First-principles data

When cubic BaCaN in F-43m is calculated with r2SCAN+rVV10, the maximum local magnetic moment is 0.07 μB, the saturation magnetisation μ_0M_s is 0.00 T and the absolute spin polarisation at the Fermi level is 0.00 %.
When LaCrTeO6 in P-31c is calculated with r2SCAN, the maximum local magnetic moment is 2.40 μB, the saturation magnetisation μ_0M_s is 0.00 T and the E(lowest non-FM order) − E(FM) is -7 meV per magnetic atom.
When tetragonal MgFe₂Ir₄Al in P4/mmm is calculated with r2SCAN, the maximum local magnetic moment is 3.49 μB, the saturation magnetisation μ_0M_s is 0.96 T, the absolute spin polarisation at the Fermi level is 80 % and the E(lowest non-FM order) − E(FM) is 164 meV per magnetic atom.
We ran r2SCAN+U on cubic Y₂V₂O₇ in Fd-3m and found that its maximum local magnetic moment is 0.85 μB, its saturation magnetisation μ_0M_s is 0.19 T and its E(lowest non-FM order) − E(FM) is 6 meV per magnetic atom.
When MAX-phase V₂GaN is calculated with r2SCAN, the maximum local magnetic moment is 0.81 μB, the saturation magnetisation μ_0M_s is 0.00 T, the absolute spin polarisation at the Fermi level is 0.00 % and the E(lowest non-FM order) − E(FM) is -10.4 meV per magnetic atom.
When orthorhombic NaTiVO₄ in Pnma is calculated with r2SCAN, the maximum local magnetic moment is 1.39 μB, the saturation magnetisation μ_0M_s is 0.00 T and the E(lowest non-FM order) − E(FM) is -6 meV per magnetic atom.
We ran r2SCAN+rVV10 on tetragonal YScSb in P4/nmm (remark: the magnetic order is undecided) and found that its maximum local magnetic moment is 0.29 μB, its saturation magnetisation μ_0M_s is 0.05 T, its absolute spin polarisation at the Fermi level is 24 % and its E(lowest non-FM order) − E(FM) is 1 meV per magnetic atom.
When monoclinic K₃MoO₅ in C2/c is calculated with r2SCAN+U, the maximum local magnetic moment is 0.93 μB, the saturation magnetisation μ_0M_s is 0.07 T and the E(lowest non-FM order) − E(FM) is 1 meV per magnetic atom.